First-principles data

r2SCAN predicts that Co2 Cu1 Mn2 Sb2 (P-4m2, No. 115) (remark: the magnetic order is undecided) has a net magnetic moment of 0.00 μB per atom.

r²SCAN+rVV10 predicts that cubic perovskite CsCdBr₃ (Pm-3m, No. 221) has a net magnetic moment of 0.00 μB per atom.

r²SCAN+U+rVV10 predicts that CoHPO₃·H₂O (Pmn2₁, No. 31) has a net magnetic moment of 0.00 μB per atom.

r2SCAN gives ZrCu2As2 (P-3m1) a net magnetic moment of 0.00 μB per atom.

r2SCAN gives Al3 La3 Ni2 Pt1 (P-62m, No. 189) a net magnetic moment of 0.00 μB per atom.

r²SCAN+rVV10 predicts that ordered BaHf₀.₅Ti₀.₅S₃ (P3m1, No. 156) has a net magnetic moment of 0.00 μB per atom.

HSEsol predicts that Na3Y7Ge2S8 (P1) has a net magnetic moment of 0.00 μB per atom.

r2SCAN predicts that KC₃ON₄H (Fdd2, No. 43) has a net magnetic moment of 0.00 μB per atom.

r²SCAN+rVV10 predicts that As1 Ga1 Se3 (P3m1, No. 156) has a net magnetic moment of 0.00 μB per atom.

PBEsol gives Au1 Br7 C4 Hf8 Se1 (P3m1, No. 156) a net magnetic moment of 0.00 μB per atom.

r2SCAN gives In2 Rh2 Sn1 (P2₁/m, No. 11) a net magnetic moment of 0.00 μB per atom.

r2SCAN predicts that B2 K1 O5 Tl1 Zn1 (P-1, No. 2) has a net magnetic moment of 0.00 μB per atom.